Computed values

rhombohedral MgCsN3O6 (space group R3) was studied in HSE06, where its theoretical smallest valence-to-conduction band gap at the same k-point equals 4.800 eV, its VRH shear modulus G equals 14.87 GPa, its VRH Young's modulus equals 37.86 GPa, its stiffness matrix element C11 equals 46.55 GPa, its stiffness matrix element C12 equals 15.06 GPa and its stiffness matrix element C13 equals 17.30 GPa. Within GGA-PBEsol, orthorhombic AgNi4 (space group Immm) (remark: doubtful: it relaxed to a cell whose proportions differ from the given one's by over 8%) is found to have a density of states within about 0.4 eV of the Fermi energy of 1.447 states/eV per atom, a spin polarization near the Fermi level of -60.59 %, a largest normal-mode wavenumber at the simulation cell's Brillouin-zone center of 292.6 cm-1 and a largest on-site spin moment of 0.643 μ_B. SrPbMgO2ICl (space group Cm) was studied in r²SCAN (remark: without LO-TO splitting), where its highest phonon wavenumber at q = 0 (without LO–TO splitting) equals 602 cm-1. Within HSE06, tetragonal Ru2GaV (space group P4/mmm) is found to have a density of states within about 0.2 eV of the Fermi energy of 0.186 states/eV per atom and a Fermi-surface average of vF of 4.461 10⁵ m/s.